compound  symmetry  method  result
trigonal HgCsBr₃  #152  r²SCAN+rVV10 shifted to the HSE06 gap  zero-frequency electronic refractive index 2.01; electronic contribution to the dielectric constant 4.04; 589 nm refractive index 2.15; long-wavelength birefringence 0.066; birefringence (λ = 589 nm) 0.077; photon energy at which the direct absorption coefficient reaches 1 μm⁻¹ 2.54 eV
monoclinic C₃H₆N₂O₂S  #14  r²SCAN+rVV10 shifted to the HSE06 gap  zero-frequency electronic refractive index 1.73; electronic contribution to the dielectric constant 3.01; 589 nm refractive index 1.76; long-wavelength birefringence 0.332; birefringence (λ = 589 nm) 0.365; Abbe number (ν_d) 34